crystal, space group, functional, calculated E_g [eV]
Ni3Ir2CoGeSi5, Pmm2, DFT-r2SCAN, 0.00